{"formula": "(100) tetragonal Cd4 S1 Se2 Te1 surface", "sg": "I-42m", "case": "12.2 Å thick layer", "xc": "HISS", "remark": "doubtful: the cell's symmetry or starting geometry may have kept it from a lower structure", "ionization energy [eV]": 5.20}
{"formula": "rhombohedral Ge4 S1 Se1 Te2", "sg": "R3m", "case": "neutral oxygen interstitial, 32-site supercell", "xc": "HSE06", "remark": "doubtful: the cells may differ in a second way, such as a distortion that only some of them made, so their differences needn't come from the stated change", "calculated gap between filled and empty levels [eV]": 0.091}
{"formula": "tetragonal Cr1 Pd3 Ti4", "sg": "P4/mmm", "xc": "r²SCAN", "lattice constant a [Å]": 2.979, "lattice constant c [Å]": 13.57}
{"formula": "Si4C3Sn", "sg": "R3m", "case": "(11-20) surface, 5.0 Å film", "xc": "PBEsol", "density of states within about 0.2 eV of the Fermi level [states/eV per atom]": 0.225}
{"formula": "trigonal C12 Hf3 Si6 W2 Zr1", "sg": "P31m", "xc": "r²SCAN", "formation energy [eV/atom]": -0.08}
{"formula": "(110) tetragonal Pb1 Sr3 Te4 surface", "sg": "P4/mmm", "case": "6.6 Å thick layer", "xc": "HSE06", "mean distance to the nearest neighbour [Å]": 3.208, "distance between the film's outermost nuclei [Å]": 3.552, "shortest distance between two atoms [Å]": 3.005}
{"formula": "tetragonal C3 Hf2 V1", "sg": "I4/mmm", "case": "phosphorus substituting for carbon (next to 2 Hf and 4 V), sublattice concentration 1/15", "xc": "BLYP", "remark": "doubtful: it includes the strain energy of another functional's geometry", "substitution energy [eV]": -0.41}
{"formula": "BaMgO2", "sg": "Pnma", "case": "(010) surface, 8.7 Å film", "xc": "r²SCAN", "ionization energy [eV]": 3.80}